First-principles data

Compound; System; Functional; Remark; Mean size of the quadrupole coupling C_Q of ⁶⁷Zn (highest of 8 quenched samples) [MHz]; Scatter (1σ) of the mean size of the quadrupole coupling C_Q of ⁶⁷Zn (over 8 quenched samples) [MHz]; Mean size of the quadrupole coupling C_Q of ⁷¹Ga (mean over 8 quenched samples) [MHz]; Mean size of the quadrupole coupling C_Q of ⁷¹Ga (lowest of 8 quenched samples) [MHz]; Mean size of the quadrupole coupling C_Q of ⁷¹Ga (highest of 8 quenched samples) [MHz]; Scatter (1σ) of the mean size of the quadrupole coupling C_Q of ⁷¹Ga (over 8 quenched samples) [MHz]
InGaZnO4 quenched into the amorphous state at 270 K ps⁻¹; non-defective; r2SCAN with semicore states; "such values missed their lab check; a learned potential made the glass"; 27.4; 2.5; 18.2; 16.6; 20.8; 1.2